## NaBiSTe [R3m]
PBEsol results
formation enthalpy: -0.64 eV/atom

## InTi₂Mo [P4/mmm]
PET-OMat-S (machine-learned potential) results
formation enthalpy: -0.25 eV/atom

## TaW3 [Immm]
WC results
remark: doubtful: it includes the strain energy of another functional's geometry
formation enthalpy: -0.09 eV/atom

## Be₂Cd₃Te₅ [I4̄m2]
r2SCAN results
formation enthalpy: -0.46 eV/atom

## Rb₂KAt₃ [P3̄m1]
LDA results
formation enthalpy: -1.53 eV/atom

## Cd₄ZnSe₂Te₃ [R3m]
vdW-DF results
formation enthalpy: -0.51 eV/atom

## FeSi-type PtAl
PBEsol results
formation enthalpy: -1.05 eV/atom
measured: formation enthalpy -47.95 kcal/mol (298 K)

## LiScNiSn [F4̄3m]
rVV10 results
formation enthalpy: -0.57 eV/atom

## Bi8PdRh3 [C2/m]
PET-MAD-S 1.6 (machine-learned potential) results
formation enthalpy: -0.13 eV/atom

## BiSb₃SeTe₅ [Pm]
r²SCAN+D4+SOC results
formation enthalpy: -0.16 eV/atom

## Sr₂Hf₃S₈ [C2/m]
LDA results
remark: doubtful: it includes the strain energy of another functional's geometry
formation enthalpy: -1.88 eV/atom

## HfZr₅In₃N₃ [Cm]
PBEsol results
formation enthalpy: -1.19 eV/atom

## Y₂InN [P6₃/mmc]
vdW-DF2 results
remark: doubtful: it includes the strain energy of another functional's geometry
formation enthalpy: -1.05 eV/atom

## GaAl2B2N5 [Cm]
MS1 results
remark: doubtful: it includes the strain energy of another functional's geometry
formation enthalpy: -0.93 eV/atom

## Rb₂TaF₄ [Fmmm]
r2SCAN results
formation enthalpy: -2.27 eV/atom

## potassium metagallate [P3̄m1]
r2SCAN results
formation enthalpy: -1.89 eV/atom

## Mg₆TaNbN₆ [Amm2]
LDA+SOC results
formation enthalpy: -1.00 eV/atom

## Cu₄Zn₂Al [I4/mmm]
PBEsol results
formation enthalpy: -0.01 eV/atom

## CsGaS2 [R-3m]
LDA results
formation enthalpy: -0.94 eV/atom

## Sn₇Ge₆PbSi₂ [Pm]
r2SCAN results
formation enthalpy: 0.11 eV/atom

## Li₂ZnSiS₄ [I4̄2m]
PET-OMAD-S (machine-learned potential) results
formation enthalpy: -1.03 eV/atom

## YSeO₃F [P2₁/m]
HSE06 results
formation enthalpy: -2.50 eV/atom

## TiNbGe [Ima2]
MACE-MPA-0 (machine-learned potential) results
formation enthalpy: -0.49 eV/atom

## HfSnS₄ [C2/c]
r²SCAN+rVV10 results
formation enthalpy: -1.18 eV/atom